Calculations on PdIrSi2 in P2_1/m with PBEsol yield an energy of formation of -0.72 eV per atom.

With PET-OMat-S (machine-learned potential), we obtain for a neutral Te vacancy (site 2 of 3) in Sc5SbTe5 in P-1 (vs. pure elements, 33 atoms/cell) a defect formation energy of 3.32 eV.